At the r2SCAN+rVV10 level, CsSnH (space group P2_1/m) shows an average QTAIM atomic volume of Cs of 43.1 Å^3, an average QTAIM atomic volume of Sn of 43.8 Å^3 and an average QTAIM atomic volume of H of 11.3 Å^3. According to r2SCAN meta-GGA, FePd5 (space group P-62m) has an average QTAIM atomic volume of Fe of 10.9 Å^3 and an average QTAIM atomic volume of Pd of 15.3 Å^3.